beta-ZnB4O7 / r²SCAN+rVV10 / theoretical bandgap 6.36 eV